Calculated properties

crystal; space group; method; remark; energy of mixing from Sr3GeO and Sr3SnO in the Imma structure [meV/atom]
Sr6SnGeO2; Imm2; vdW-DF-cx; doubtful: it includes the strain energy of another functional's geometry; 6.882